First-principles data

Crystal  Space group  Case  Theory  Remark  Result
a-In–Ga–Zn–O with cation ratio In:Ga:Zn = 1:3:6  -  O atom (bonded to 2 In and 1 Ga; 3.10 Å from the defect) at an O vacancy holding two H (charge +2; as one H on metal and a hydroxyl; the missing O was bonded to 2 Ga and 1 Zn; nearest metals Ga at 1.8 Å, Ga at 1.9 Å, Zn at 2.6 Å, Zn at 3.2 Å and Ga at 3.4 Å)  LAK on r2SCAN geometries  such values missed their lab check; a learned potential made the glass  ¹⁷O C_Q 3.56 MHz
extra silver atom in fluorosilicate glass (SiOF) with F content of 7%  -  total charge -1, EF halfway between the band edges, sample mean over cells with the metal at each cell's lowest-energy site  r²SCAN  not checked against measurements; the glass is a bond-switching model  solution energy relative to bulk Ag 4.67 eV; formation energy with μ_Ag set to the energy of an isolated Ag atom 1.80 eV
a 6-atom Al cluster on TiN(111), with a full layer of F in the places of the next N  -  unreacted with the surface  r2SCAN+rVV10  this method missed its lab check; rests on an intact structure that is metastable against reacting with the surface; an idealized termination  energy of the heaped or upright form relative to the flat-lying form -0.75 eV
amorphous Ga-Zn oxide (Ga:Zn = 5:1)  -  Ga atom (neighbours O at 1.87, 1.87, 1.88 and 1.91 Å; nearest metal Ga at 3.06 Å; 4.56 Å from the defect) at an O vacancy holding one H (charge 0; as H on metal; the missing O was bonded to 2 Ga and 1 Zn; nearest metals Ga at 1.8 Å, Zn at 2.0 Å, Ga at 2.2 Å, Ga at 2.6 Å and Ga at 2.8 Å)  LAK on r2SCAN geometries  not checked against measurements; a learned potential made the glass; it may ionize in a larger cell; the isotropic part lacks core polarization; this form is never the stable one in HSE06  isotropic hyperfine coupling a_iso of gallium-69 214 MHz; principal hyperfine parameter Aii(⁶⁹Ga), smallest by absolute value 208 MHz; ⁶⁹Ga hyperfine tensor eigenvalue of second-largest magnitude 209 MHz; largest-magnitude principal value of the ⁶⁹Ga hyperfine tensor 225 MHz
F-43m GaSb containing 2.7×10²⁰ cm⁻³ of Mg_Ga defects (1.56% of Ga sites)  -  neutral dopants in a periodic supercell, lattice constants fixed at the undoped r2SCAN+rVV10 values, without SOC  LAK on r2SCAN geometries  the same calculation in HSE06 missed its lab check  blue shift of the absorption edge 0.312 eV; hole optical effective mass 0.320 m0; plasma energy Ep without background dielectric screening 1.09 eV
gas-phase reaction GaMe2(CF3) → GaMe(CF3) + Me  -  -  a collision-limit estimate on ωB97M-V//PBE0-D3(BJ)  not checked against measurements  upper limit of log10 k∞ (k∞ in s⁻¹) at 200 °C -17.4; upper limit of log10 k∞ (k∞ in s⁻¹) at 300 °C -11.2; upper limit of log10 k∞ (k∞ in s⁻¹) at 400 °C -6.8
amorphous In-Ga oxide (In:Ga = 3:1)  -  In atom (neighbours O at 2.02, 2.05, 2.14, 2.24 and 2.28 Å; nearest metal In at 3.13 Å), defect-free, quenched sample 8  r²SCAN  not checked against measurements; a learned potential made the glass  In 1s BE shift (initial state only) vs. mean In BE of the defect-free film 0.20 eV
N on the O sublattice at the 180° domain boundary on (010) in polar orthorhombic HfO2 (Pca2_1, No. 29)  -  with the tetragonal pattern kept and the polar layers in register, at -2% biaxial strain across the polar axis, charge -1, defect at (0.25, 0.75, 0.25) of the non-polar parent's cell, 3-fold O site, one defect per 52 Å² of wall, wall moving with oxygen staying in its cation tetrahedron  PBEsol on r2SCAN+rVV10 geometries  not checked against measurements  domain-wall propagation barrier in the absence of the defect, at equal wall area 0.131 eV
cubic carbon  Fd-3m, no. 227  Si–vacancy pair, net spin moment: 1 μB for charge +1, 2 μB for charge 0  DD-r2SCAN  -  (+/0) charge transition level above the VBM 0.14 eV; (+/0) charge transition level below the CBM 5.44 eV
gaseous Ru(CO)(tBu-dad)⁻  -  doublet, anion of: carbonyl(1,4-di-tert-butyl-1,4-diazabutadiene)ruthenium  ωB97X-D3(BJ)  -  zero-point energy correction 8.059 eV
SiH2Cl2 adsorbate on Rh(100)  -  -  detailed balance with unit sticking on rev-vdW-DF2  this method missed its lab check on binding energies; some starts fell apart, so it may be short-lived  log10(kd/s⁻¹) for desorption at 200 °C 9.5; log10(kd/s⁻¹) for desorption at 300 °C 10.5; log10(kd/s⁻¹) for desorption at 400 °C 11.2
Ta2Si  I4/mcm  free-standing 0.73 nm thick (110) film, 7 atomic layers, both faces Ta-terminated and cut 0.75 Å above the next Si layer  PBEsol on rescaled r2SCAN geometries  not checked against measurements  energy ΔE above the bulk crystal at T = 0 K with diamond-phase Si as the reservoir for atoms in excess of stoichiometry 0.606 eV/atom; excess energy per unit nominal surface area at 0 K with diamond-structure silicon as the reference for surplus atoms 2.22 J/m²
amorphous-Al2O3/β-Ga2O3(-201) stack  -  Al atom (bonded to 3 O at 1.79 to 1.93 Å; 1.7 Å from the defect's centre; 2.5 Å into the amorphous Al2O3 from the interface) at an O vacancy (charge 0; 1.9 Å into the amorphous Al2O3 from the interface) in a stack  PBEsol ΔSCF on HSE06 geometries  atoms' shifts narrowly missed their lab check; one small model of the interface; the glass has partly ordered; the frozen core made Al's shifts 12% off in test molecules  Al 2p core-level shift relative to the same atom in the defect-free structure -0.71 eV; initial-state contribution to the Al 2p core-level shift relative to the same atom without the defect 0.05 eV; contribution of final-state screening to the aluminum 2p XPS shift compared with the same atom without the defect -0.76 eV
interstitially incorporated K in amorphous TiN  -  inserted into the largest voids, then relaxed, average over sites  PBEsol on r2SCAN geometries  the same calculation in r2SCAN missed its lab check; a learned potential made the glass; the glass settled further at some sites; single hops understate the barrier to diffusion  minimum single-hop barrier 2.42 eV
SiO2/Si0.75Ge0.25(001) strained to Si  -  Si dangling bond (backed by two Si and one Ge, a centre of the Pb family) near the interface, 0.9 Å into the Si0.75Ge0.25 from interface 1, total charge 0, reaction: Si• + H2S → Si-SH + H  r²SCAN  one path at one site in one model; the released atom ends up bonded, not free; only H's modes are counted, with one too many at the saddle; not checked against measurements  ZPE(TS) − ZPE(initial state), H isotope -0.097 eV; zero-point vibrational energy (ZPVE) correction to the forward barrier height, deuterium case -0.069 eV; ΔZPE of the reverse barrier with hydrogen -0.075 eV; ZPVE correction to the reverse reaction barrier with D -0.053 eV; ZPE correction to the reaction energy (H) -0.022 eV; reaction ZPE change, products minus reactants, with D -0.015 eV
e⁻ + WOCl4(py) → WCl4(py)⁻ + O (gas-phase DEA)  -  py: pyridine  PBE0-D3(BJ)//ωB97X-D3(BJ)  not checked against measurements  thermochemical onset at 0 K 3.62 eV
amorphous In-Ga oxide (In:Ga = 1:5)  -  O atom (bonded to 3 Ga; 3.98 Å from the defect) at an O vacancy holding one H (charge +1; as H on metal; the missing O was bonded to 3 Ga; nearest metals Ga at 1.7 Å, Ga at 2.1 Å, Ga at 2.2 Å, Ga at 3.4 Å and Ga at 3.6 Å)  r²SCAN  such values missed their lab check; a learned potential made the glass; the structure isn't a minimum in HSE06  ¹⁷O C_Q 6.22 MHz; quadrupolar asymmetry 0.37
θ-alumina  -  Mg substituting for Al neighboring F substituting for O, charge +1, spin 1/2, on the O site with 3 Al at a mean 1.83 Å and the Al site with 6 O at a mean 1.93 Å, about C1 symmetry, nucleus: O with 2 Al at 1.83 to 1.98 Å and 1 Mg at 2.10 Å, with the most spin  HSE  HSE06, which gave the structure, may spread the hole too far  l = 1 component of the spin population in the atom's PAW sphere 0.644 electrons
orthorhombic silicon carbodiimide nitride  Aea2, no. 41  S substituting for N, Wyckoff 8b site, 1-fold coordinated by C, mean neighbour distance 1.21 Å  HSE  the host's gap may be too narrow; this method missed its lab check  (0/-) charge transition level above the VBM 3.20 eV; (0/-) charge transition level below the CBM 2.58 eV
hydroxyl-covered monoclinic ZrO2(-111) with a bridging OH density of 4.5 × 10¹⁴ cm⁻²  -  C atom (bonded to H and 2 C; one of 3 alike) of intact adsorbed ZrCp(NMe2)3, adsorbed at an areal density of 0.75/nm²  r2SCAN+rVV10  partly dissociated, with a bond stretched by over 18%; a bond of the surface opens  bonded C–H distance 1.08 Å; minimum C–C bond length 1.40 Å; d_max(C–C) 1.42 Å; height above the topmost non-hydrogen atom of the adsorbate-free surface 2.5 Å
a-In–Ga–Zn–O with cation ratio In:Ga:Zn = 5:1:6  -  O atom (bonded to 2 In and 1 Zn; to 3 In and 1 Zn without the defect; 2.20 Å from the defect) at interstitial H (charge -1; as H on metal; nearest metals In at 1.8 Å, In at 1.9 Å, In at 2.8 Å, Ga at 3.1 Å and In at 3.5 Å)  r²SCAN  not checked against measurements; a learned potential made the glass; usually not the lowest form at this charge; includes a lasting rearrangement of the glass; without the cell's charged background, about 0.2 eV higher per unit of positive charge; with the core hole its sign may differ  O 1s BE shift (initial state only) vs. mean O BE of the defect-free film -0.47 eV; initial-state O 1s core-level binding energy shift relative to the same atom in the defect-free structure -0.55 eV
Ti replacing Sc at the coincidence interface of Al3Sc(111) with O-terminated α-quartz SiO2(0001)  -  areal solute density 1/0.87 nm⁻², commensurate 3:4 surface cells, θ = 30°, ε(SiO2) = 1.7%, 1.7%  GGA-PBEsol  not checked against measurements; an idealized interface, with no sites tried inside the SiO2; the partner has distorted; a lower structure may exist  energy of the solute at its most stable segregation site minus that on a substitutional site in bulk Al3Sc -0.21 eV
dissociation of adsorbed CH3CH(CH3)OH into adsorbed CH3CH(CH2)OH and H on F-precovered Mo(110) (10.7 F atoms per nm²)  -  periodic surface cell of 1.12 square nanometres  harmonic transition-state theory on rev-vdW-DF2  this method missed its lab check on clean surfaces' barriers; the layer has a lower arrangement that the search missed; the layer rearranges into a higher form than its reference, and a lower one may exist; any barrier to entering the layer is left out; may be too fast, as any rise to the separated fragments isn't counted  log10(reaction probability per collision from the gas) at 300 °C, site blocking by the layer ignored -2.6
SiH2I2* → SiH2I* + I* on the Si-terminated TaSi2(10-12) surface with 7.9 CH3/nm² preadsorbed  -  periodic surface cell of 1.53 square nanometres  optB88-vdW//rev-vdW-DF2  the same calculation in rev-vdW-DF2 missed its lab check on clean surfaces' barriers; the surface itself rearranges; an adsorbed state may be short-lived; the layer rearranges into a higher form than its reference, and a lower one may exist; the layer has a lower arrangement that the search missed; a lower path, on which other bonds change too, may exist; the barrier may be too low, as DFT didn't follow the whole path  transition-state energy relative to the separately adsorbed products 2.35 eV